First-principles data

crystal	case	method	remark	⁶⁷Zn quadrupolar coupling constant C_Q [MHz]
amorphous InGaZnO4	Zn atom (bonded to 4 O; 2.31 Å from the defect) at interstitial H (charge +1; as a hydroxyl; nearest metals Zn at 2.3 Å, Zn at 2.5 Å, In at 2.5 Å, In at 2.6 Å and In at 2.8 Å)	HSE06 on r2SCAN geometries	such values missed their lab check; a learned potential made the glass	28.3